r2SCAN+rVV10 with HSE06 band edges gives P63mc Ru7B3(11-20) on P-1 Te3SeO8(001) (remark: this method failed a lab check: a barrier's change between two metals on one substrate) a barrier height ΦBn of 1.58 eV and a barrier height ΦBp of 2.33 eV.
r2SCAN+rVV10 with HSE06 band edges predicts that P63/mmc Hf(0001) on Cmc21 Ca3Ti2O7(100) (remark: this method failed a lab check: a barrier's change between two metals on one substrate) has a barrier height ΦBn of 0.18 eV and a barrier height ΦBp of 3.86 eV.